an N vacancy with added O near the interface of Si3N4 on the polar faces of Al0.25Ga0.75N, 1.4 Å into the amorphous Si3N4 from interface 2, the N face, (000-1), of Al0.25Ga0.75N against Si3N4; r2SCAN (remark: one site in one model; not checked against measurements); passivation energy ΔE_pass w.r.t. molecular O2 at E_F − E_VBM = E_g/2 in Al0.25Ga0.75N (< 0 if exothermic) -5.00 eV; passivation reaction energy (negative if exothermic) from H2O, releasing H2 (Fermi level at mid-gap of Al0.25Ga0.75N) -2.51 eV
a Si dangling bond (backed by three Si) with added O near the interface of HfSiO4 on Si(001), 0.6 Å into the Si from interface 2, the lower (001) face of Si against HfSiO4; r2SCAN (remark: one site in one model; the site was built around H, so may be tight; a lower structure may be missing; the passivant also bonds to other atoms; includes a wider rearrangement of the stack; not checked against measurements); reaction energy ΔE for passivation with a reservoir of O2 molecules (Fermi level in the middle of the silicon band gap, negative when exothermic) -3.04 eV; ΔE_pass for H2O → H2 passivation (exothermic < 0), E_F at midgap of Si -0.55 eV